HfZr7S4 in #36, well-separated dopants | DFT-r2SCAN | minimum Hf–Hf separation 6.271 angstrom
Hf2Nb16C15 in P1, far pair | DFT-r2SCAN | minimum Hf–Hf separation 5.429 angstrom
HfTi7Zn4N4 in #12, near configuration | DFT-r2SCAN | minimum Hf–Hf separation 3.131 angstrom
HfPb5O8 in #66, near configuration | DFT-HSE06 | minimum Hf–Hf separation 3.244 angstrom